First-principles data

r2SCAN on HSE06 geometries predicts that a pair made of substitutional lanthanum on the hafnium site and the copper interstitial in m-HfO₂ (charge +1, spin 1/2, about C1 symmetry, nucleus: Hf with 7 O at 2.06 to 2.21 Å and 1 Cu at 2.56 Å, 2.56 Å from the atom with the most spin) has a net spin on the atom (in its Voronoi cell) of -0.005 electrons.
PBEsol on HSE06 geometries predicts that a pair made of a substitutional zinc atom and the chromium interstitial in diamond cubic Si in Fd3̄m, no. 227 (charge +1, spin 3/2, about C3v symmetry, nucleus: Si with 4 Si at 2.35 to 2.37 Å, 6.03 Å from the atom with the most spin, mean of 6 alike) (remark: may be spin-contaminated) has a net spin on the atom (in its Voronoi cell) of -0.010 electrons.
PBEsol on HSE06 geometries predicts that a substitutional mercury atom in diamond-cubic Ge in Fd3̄m, no. 227 (at the measured lattice, charge 0, spin 1, about C3v symmetry, nucleus: Ge with 3 Ge at 2.43 Å and 1 Hg at 2.50 Å, 2.5 Å from the atom with the most spin) (remark: the ground state is unsure; probably depends on the cell's size; sensitive to the k-mesh) has a net spin on the atom (in its Voronoi cell) of 0.013 electrons.
HSE06 predicts that a pair made of substitutional fluorine on the oxygen site and substitutional nitrogen on the oxygen site in theta-Al₂O₃ (charge -1, spin 1/2, on the O site with 3 Al at a mean 1.83 Å and the O site with 4 Al at a mean 1.93 Å, about C1 symmetry, nucleus: F with 2 Al at 1.82 to 1.89 Å, part of the defect, 1.82 Å from the atom with the most spin) (remark: this charge is never the stable one) has a net spin on the atom (in its Voronoi cell) of 0.080 electrons, a net s spin on the atom (in its PAW sphere) of 0.010 electrons and a net p spin on the atom (in its PAW sphere) of 0.018 electrons.
r2SCAN on HSE06 geometries predicts that La on Hf's site next to Ti on Hf's site in HfSiO4 in I41/amd (charge +1, spin 1, about C1 symmetry, nucleus: Hf with 8 O at 2.04 to 2.29 Å, 8.56 Å from the atom with the most spin) has a net spin on the atom (in its Voronoi cell) of -0.011 electrons.
HSE06 predicts that a pair made of substitutional fluorine on the carbon site and substitutional vanadium on the silicon site in 4H-SiC (4H polytype, charge -1, spin 3/2, on the hexagonal site of Si and the quasi-cubic site of C, about Cs symmetry, nucleus: Si with 4 C at 1.84 to 1.91 Å, 3.17 Å from the atom with the most spin, mean of 2 alike) has a net spin on the atom (in its Voronoi cell) of 0.011 electrons, a net s spin on the atom (in its PAW sphere) of 0.003 electrons and a net p spin on the atom (in its PAW sphere) of 0.005 electrons.
HSE06 predicts that substitutional yttrium on the silicon site in zinc-blende Si₀.₅Ge₀.₅ (an ordered alloy, charge 0, spin 1/2, about Cs symmetry, nucleus: Si with 4 Ge at 2.39 to 2.42 Å and 1 Y at 3.33 Å, 2.39 Å from the atom with the most spin) (remark: sensitive to the k-mesh) has a net spin on the atom (in its Voronoi cell) of 0.014 electrons, a net s spin on the atom (in its PAW sphere) of 0.001 electrons, a net p spin on the atom (in its PAW sphere) of -0.002 electrons and a net d spin on the atom (in its PAW sphere) of 0.004 electrons.
DD-PBE0 on HSE06 geometries predicts that a pair made of antisite nitrogen on the oxygen sublattice and antisite nitrogen on the oxygen sublattice in sinoite (Si₂N₂O) (charge -1, spin 1/2, about Cs symmetry, nucleus: Si with 4 N at 1.70 to 1.73 Å, 1.7 Å from the atom with the most spin, mean of 2 alike) (remark: this charge is never the stable one) has a net spin on the atom (in its Voronoi cell) of 0.002 electrons.
HSE06 gives a pair made of substitutional carbon on the oxygen site and substitutional scandium on the hafnium site in ordered Hf₀.₅Zr₀.₅O₂ in Pc, no. 7 (polar orthorhombic phase, Hf and Zr in alternate (001) planes, charge +2, spin 1/2, on the O site with 1 Hf and 2 Zr at a mean 2.11 Å, about C1 symmetry, nucleus: Zr with 7 O at 2.09 to 2.26 Å, 3.21 Å from the atom with the most spin) a net spin on the atom (in its Voronoi cell) of 0.009 electrons, a net s spin on the atom (in its PAW sphere) of 0.003 electrons, a net p spin on the atom (in its PAW sphere) of 0.001 electrons and a net d spin on the atom (in its PAW sphere) of 0.006 electrons.
r2SCAN on HSE06 geometries gives a pair made of substitutional chlorine on the oxygen site and substitutional strontium on the zirconium site in monoclinic ZrO₂ (charge -2, spin 1/2, on the O site with 3 Zr at a mean 2.09 Å, about C1 symmetry, nucleus: Cl with 2 Zr at 2.45 to 2.49 Å, 2 O at 2.60 to 2.68 Å and 1 Sr at 2.74 Å, part of the defect, 2.49 Å from the atom with the most spin) a net spin on the atom (in its Voronoi cell) of 0.013 electrons.
r2SCAN on HSE06 geometries gives a substitutional osmium atom in C in Fd3̄m, no. 227 (charge +1, spin 1/2, about D2d symmetry, nucleus: C with 4 C at 1.53 to 1.55 Å, 3.93 Å from the atom with the most spin, mean of 4 alike) (remark: another electronic state than HSE06's) a net spin on the atom (in its Voronoi cell) of -0.001 electrons.
r2SCAN on HSE06 geometries gives Ti on Ga's site in beta-Ga2O3 in C2/m (charge 0, spin 1/2, on the Ga site with 6 O at a mean 2.00 Å, about Cs symmetry, nucleus: Ga with 6 O at 1.93 to 2.07 Å, 3.07 Å from the atom with the most spin, mean of 2 alike) a net spin on the atom (in its Voronoi cell) of 0.011 electrons.
r2SCAN on HSE06 geometries predicts that the titanium interstitial in zinc-blende GaAs in F4̄3m, no. 216 (charge +2, spin 1, about C3v symmetry, nucleus: Ti with 4 Ga at 2.66 to 2.71 Å and 6 As at 2.79 to 2.87 Å, part of the defect and with the most spin) has a net spin on the atom (in its Voronoi cell) of 1.570 electrons.
HSE06 predicts that substitutional hafnium on the yttrium site in cubic Y₂O₃ in Ia3̄, no. 206 (charge 0, spin 1/2, on the Y site with 6 O at a mean 2.28 Å, about C1 symmetry, nucleus: Y with 6 O at 2.24 to 2.38 Å, 3.82 Å from the atom with the most spin) has a net spin on the atom (in its Voronoi cell) of 0.158 electrons, a net s spin on the atom (in its PAW sphere) of 0.007 electrons, a net p spin on the atom (in its PAW sphere) of 0.025 electrons, a net d spin on the atom (in its PAW sphere) of 0.072 electrons and a net f spin on the atom (in its PAW sphere) of 0.004 electrons.
r2SCAN on HSE06 geometries predicts that a pair made of substitutional nitrogen on the oxygen site and substitutional nitrogen on the oxygen site in A-type La₂O₃ (charge +1, spin 1/2, on the O site with 6 La at a mean 2.73 Å and the O site with 4 La at a mean 2.39 Å, about Cs symmetry, nucleus: La with 2 N at 2.34 to 2.70 Å and 5 O at 2.35 to 3.01 Å, 2.7 Å from the atom with the most spin, mean of 2 alike) (remark: this charge is never the stable one) has a net spin on the atom (in its Voronoi cell) of 0.008 electrons.
r2SCAN on HSE06 geometries gives Co on Ti's site in rutile TiO2 in P42/mnm (charge +2, spin 3/2, about Cs symmetry, nucleus: Co with 6 O at 1.81 to 1.91 Å, part of the defect, 1.83 Å from the atom with the most spin) (remark: a lower, rearranged state exists) a net spin on the atom (in its Voronoi cell) of 0.738 electrons.